Calculated properties

* Sc₃WO₇ (space group C2), spin-paired calculation: r²SCAN energy of formation -3.27 eV per atom